DFT results

rubidium carbide RbC₉ [P6/mmm], partner: Mg(0001) by r²SCAN+rVV10 → W_ad on Mg(0001) (r²SCAN+rVV10) 0.25 J/m², wetting ratio with the magnesium (0001) surface calculated using r2SCAN with the rVV10 van der Waals correction 0.18, excess energy per unit area of the interface with magnesium (0001) at the r²SCAN+rVV10 level 0.65 J/m²
Ba₃FN₄Re [Pnma], no spin by r²SCAN+rVV10 → mass density 6.58 g/cm3, cohesive energy of the solid 5.44 eV atom⁻¹
LiF(100)/SrS₂(112) by r²SCAN+rVV10 with HSE06 band edges → VBO (LiF − SrS₂) -6.01 eV, CBO (LiF − SrS₂) 3.47 eV
Sb(0001)/AlN(112̄0) stack by r²SCAN+rVV10 (remark: this method failed a lab check: work of separation) → ideal work of separation (W_sep) 0.600 J/m²
P63/mmc BN(0001) on P-3m1 Mg3Sb2(10-11) by r²SCAN+rVV10 → ideal work of separation (W_sep) 0.314 J/m², minimum interfacial distance 2.57 angstrom, interface dipole potential step ΔV -0.856 eV
R-3c CaCO3(21-34) on R-3 Y6WO12(10-11), fit 2 by r²SCAN+rVV10 with HSE06 band edges → VBO (CaCO₃ − Y₆WO₁₂) 0.0610 eV, CBO (CaCO₃ − Y₆WO₁₂) 2.78 eV
AlN(0001)A/Zn₂SnO₄(101) [spinel (111)] by r²SCAN+rVV10 with HSE06 band edges → VBO (AlN − Zn₂SnO₄) 1.36 eV, CBO (AlN − Zn₂SnO₄) 4.19 eV
R-3c Al6Ge5(10-11) on Cmc21 Bi2SiO5(100) by r²SCAN+rVV10 → ideal work of separation (W_sep) 2.04 J/m², minimum interfacial distance 1.75 angstrom, interface dipole potential step ΔV 0.624 eV
Ge/GaAs0.75Sb0.25 on GaAs(110) by HSE06 + SOC (remark: this method failed a lab check: barrier for electrons) → CBO (GaAs₀.₇₅Sb₀.₂₅ − Ge) 0.0531 eV
MoO₃(100) covered by CoB(210) by r²SCAN+rVV10 with HSE06 band edges (remark: this method failed a lab check: a barrier's change between two metals on one substrate) → n-type barrier height 0.261 eV, p-type barrier height 2.94 eV
hexagonal Co(0001)/Cs₂SnCl₆(111) stack by r²SCAN+rVV10 → minimum interfacial distance 2.38 angstrom, interface dipole potential step ΔV 1.16 eV
BaF₂(111)/MgAl₂C₂(0001) by r²SCAN+rVV10 with HSE06 band edges → VBO (BaF₂ − MgAl₂C₂) -6.37 eV, CBO (BaF₂ − MgAl₂C₂) -0.0632 eV
Li₂Te(111)/CaMg₂Sb₂(0001) stack by r²SCAN+rVV10 → ideal work of separation (W_sep) 0.904 J/m², minimum interfacial distance 2.78 angstrom, interface dipole potential step ΔV -0.987 eV
CaSnF₆(011̄2) covered by Al(100) by r²SCAN+rVV10 with HSE06 band edges (remark: this method failed a lab check: a barrier's change between two metals on one substrate) → n-type barrier height 0.509 eV, p-type barrier height 7.46 eV
Cs₂PtCl₆(110) covered by Au(110) by r²SCAN+rVV10 with HSE06 band edges (remark: this method failed a lab check: a barrier's change between two metals on one substrate) → n-type barrier height 0.552 eV, p-type barrier height 2.60 eV
cubic CuI(110) covered by Fe(110) by r²SCAN+rVV10 with HSE06 band edges (remark: this method failed a lab check: a barrier's change between two metals on one substrate) → n-type barrier height 1.10 eV, p-type barrier height 1.46 eV